TiVO4(OH) (Pnma) by r2SCAN+U+rVV10 => density 3.18 g/cm³, energy above competing phases 8 meV/atom
1T-vanadium(II) chloride by r2SCAN+rVV10 => density 3.20 g/cm³, energy above competing phases -194 meV/atom, cohesive energy 4.27 eV/atom; vs observed: density = 3.09 g/cm³ (293 K), cohesive energy = 3.98 eV per atom (heats of formation)
YbTi$_{8}$O$_{6}$ (C2/m) by r2SCAN meta-GGA => density 5.65 g/cm³, energy above competing phases 52 meV/atom, cohesive energy 6.09 eV/atom, states at Fermi level 0.48 per eV per atom
L21 Co$_{2}$FeGa by r2SCAN meta-GGA => density 8.88 g/cm³, energy above competing phases -14 meV/atom, cohesive energy 4.48 eV/atom, states at Fermi level 0.34 per eV per atom
Ba$_{3}$Fe$_{2}$O$_{6}$ (I4/mmm) by r2SCAN+U => density 5.98 g/cm³, energy above competing phases -14 meV/atom
TiFeSn (F-43m) by r2SCAN meta-GGA => density 6.56 g/cm³, energy above competing phases 136 meV/atom, cohesive energy 4.29 eV/atom, states at Fermi level 0.47 per eV per atom
Li$_{32}$Hf$_{16}$AsN$_{31}$ (P3m1) by r2SCAN meta-GGA => density 7.34 g/cm³, energy above competing phases 50 meV/atom, cohesive energy 5.13 eV/atom
Na$_{2}$Si$_{6}$O$_{13}$ (P2$_{1}$/c) by r2SCAN meta-GGA => density 2.36 g/cm³, energy above competing phases 8 meV/atom, cohesive energy 6.08 eV/atom
Hf6Co16Ga7 (Fm-3m) by r2SCAN meta-GGA => density 10.70 g/cm³, energy above competing phases 74 meV/atom, cohesive energy 4.93 eV/atom, states at Fermi level 0.68 per eV per atom
NiMo$_{2}$O$_{7}$ (P2/c) by r2SCAN+U+rVV10 => density 5.45 g/cm³
Bi$_{3}$O$_{2}$S$_{2}$I (I4mm) by r2SCAN+D4 => density 7.68 g/cm³, energy above competing phases 0 meV/atom
Ti$_{8}$N$_{7}$ (Fm$\bar{3}$m) by r2SCAN meta-GGA => density 5.29 g/cm³, energy above competing phases 18 meV/atom, cohesive energy 6.59 eV/atom, states at Fermi level 0.64 per eV per atom
Bi3SbS6 (P21/m) by r2SCAN+rVV10 => density 6.06 g/cm³, energy above competing phases 24 meV/atom, cohesive energy 3.29 eV/atom
Ba$_{5}$P$_{9}$ (Fdd2) by r2SCAN+rVV10 => density 4.20 g/cm³, energy above competing phases 0 meV/atom, cohesive energy 4.13 eV/atom, states at Fermi level 0.20 per eV per atom
Mg13In4Al12 (I-43m) by r2SCAN meta-GGA => density 3.12 g/cm³, cohesive energy 2.58 eV/atom, states at Fermi level 0.404 per eV per atom
TiGe2O6 (C2) by r2SCAN meta-GGA => density 3.55 g/cm³, energy above competing phases 82 meV/atom, cohesive energy 5.52 eV/atom
Y$_{7}$InN$_{7}$ (P4/nmm) by r2SCAN meta-GGA => density 5.87 g/cm³, energy above competing phases 40 meV/atom, cohesive energy 6.11 eV/atom, states at Fermi level 0.07 per eV per atom
Zr$_{2}$Be$_{2}$C$_{3}$ (R$\bar{3}$m) by r2SCAN meta-GGA => density 5.35 g/cm³, energy above competing phases 60 meV/atom, cohesive energy 6.61 eV/atom, states at Fermi level 0.09 per eV per atom
Gd$_{5}$Bi$_{3}$O$_{12}$ (Im$\bar{3}$m) by r2SCAN meta-GGA => density 8.14 g/cm³, cohesive energy 5.83 eV/atom
TiMo$_{2}$Au (P4/mmm) by r2SCAN meta-GGA => density 11.27 g/cm³, energy above competing phases 29 meV/atom, cohesive energy 5.08 eV/atom, states at Fermi level 0.42 per eV per atom
La$_{18}$OTe$_{35}$ (Pm) by r2SCAN meta-GGA => density 6.64 g/cm³, energy above competing phases 49 meV/atom, cohesive energy 4.47 eV/atom, states at Fermi level 0.16 per eV per atom
K$_{2}$Sc$_{6}$Se$_{3}$S$_{6}$ (P$\bar{3}$1m) by r2SCAN meta-GGA => density 3.24 g/cm³, cohesive energy 5.03 eV/atom, states at Fermi level 0.341 per eV per atom
MgCd$_{3}$Sb$_{8}$Si$_{2}$Br$_{16}$ (P3m1) by rev-vdW-DF2 => density 4.46 g/cm³, energy above competing phases 44 meV/atom
FeV2O4 (Fd-3m) by r2SCAN meta-GGA => density 5.01 g/cm³; vs observed: density = 4.89 g/cm³ (spinel, X-ray density)